Simulation summary

According to PET-OMat-S (machine-learned potential), the (11-20) surface of RuCuAl4 (space group R-3m) (4.1 Å film) has a surface energy per unit area of 1.28 J m-2. At the r2SCAN+D4 level, the (110) surface plane of Se (space group Pbam) (14.5 Å film) (remark: doubtful: it includes the strain energy of another functional's geometry) shows a surface energy per unit area of 0.02 J m-2. As measured, Se (P3121) has a mean surface energy of 0.291 J/m² (sessile drop). According to SevenNet-0 (machine-learned potential), the (010) surface of Ru2PAs (space group Pmn21) (5.6 Å film) has a surface energy per unit area of 1.22 J m-2. At the PET-MAD-S 1.6 (machine-learned potential) level, the (11-20) surface of SrGaAl2Si (space group P-3m1) (8.4 Å film) shows a surface energy per unit area of 0.85 J m-2. At the PBE level, the (11-20) surface of SrAlGe (space group P-6m2) (4.3 Å film) shows a surface energy per unit area of 0.81 J m-2. At the PBE level, the (110) surface of B2 MgY (space group Pm-3m) (8.1 Å film) shows a surface energy per unit area of 0.95 J m-2. At the vdW-DF level, the (0001) surface plane of MnZn$_3$ (space group P6$_3$/mmc) (6.5 Å film) shows a surface energy per unit area of 1.19 J m-2. At the LDA level, the (100) surface plane of LaAgOS (space group P4/nmm) (8.1 Å film) (remark: doubtful: it includes the strain energy of another functional's geometry) shows a surface energy per unit area of 1.05 J m-2. According to PBEsol, the (010) surface plane of Ga$_5$As$_4$Sb (space group Cm) (8.2 Å film) has a surface energy per unit area of 0.63 J m-2. According to CHGNet 0.3.0 (machine-learned potential), the (110) surface of Hf (space group Fm-3m) (14.0 Å film) has a surface energy per unit area of 1.51 J m-2. At the PBE level, the (110) surface plane of SnGeSeTe (space group P4mm) (11.8 Å film) (remark: doubtful: it includes the strain energy of another functional's geometry) shows a surface energy per unit area of 0.13 J m-2. According to RPBE, the (0001) surface plane of 4H-Au (space group P6$_3$/mmc) (12.0 Å film) (remark: doubtful: it includes the strain energy of another functional's geometry) has a surface energy per unit area of 0.36 J m-2. Measurements on Au (fcc, Fm-3m) find a mean surface energy of 1.4 J/m² (solid surface tension). At the r²SCAN level, the (001) surface plane of rock-salt ScP (10.6 Å film) (remark: doubtful: it includes the strain energy of another functional's geometry) shows a surface energy per unit area of 0.83 J m-2. At the rev-vdW-DF2 level, the (100) surface plane of HfPtGe$_2$ (space group Pmn2$_1$) (7.7 Å film) (remark: doubtful: it includes the strain energy of another functional's geometry) shows a surface energy per unit area of 1.56 J m-2. According to PET-OMAD-S (machine-learned potential), the (100) surface plane of ZrSiS (space group P4/nmm) (8.8 Å film) has a surface energy per unit area of 1.76 J m-2. At the PBE level, the (001) surface of LiF (space group Fm-3m) (22.0 Å film) (remark: doubtful: it includes the strain energy of another functional's geometry) shows a surface energy per unit area of 0.25 J m-2. Measurements on LiF (Fm-3m) find a surface energy of 0.34 J/m² (single crystal, solid-vapour). According to PET-MAD-S 1.6 (machine-learned potential), the (010) surface plane of orthorhombic CsPbBr$_3$ (4.7 Å film) has a surface energy per unit area of 0.14 J m-2. According to PET-MAD-S 1.6 (machine-learned potential), the (110) surface plane of Na$_3$Bi (space group Fm$\bar{3}$m) (10.7 Å film) has a surface energy per unit area of 0.35 J m-2. At the rigid-ion Morse (force field) level, the (100) surface plane of Sr$_2$ZrTiO$_6$ (space group I4/m) (8.4 Å film) shows a surface energy per unit area of 1.72 J m-2. According to PBEsol, the (100) surface plane of Sc$_4$AlN$_5$ (space group C2/m) (9.0 Å film) has a surface energy per unit area of 3.59 J m-2. According to RPBE, the (110) surface plane of cubic GaAs (12.2 Å film) has a surface energy per unit area of 0.46 J m-2. In experiments on it, the surface energy is 0.76 J/m² (single crystal, (110) face, double cantilever beam). According to LDA, the (11$\bar{2}$0) surface plane of GaScN$_2$ (space group R3m) (5.0 Å film) (remark: doubtful: it includes the strain energy of another functional's geometry) has a surface energy per unit area of 1.82 J m-2. At the PBE level, the (110) surface plane of TaNbGa$_6$ (space group Cmme) (9.2 Å film) shows a surface energy per unit area of 1.21 J m-2. At the PBE level, the (110) surface plane of RuPt$_4$ (space group I4/mmm) (7.8 Å film) shows a surface energy per unit area of 2.08 J m-2.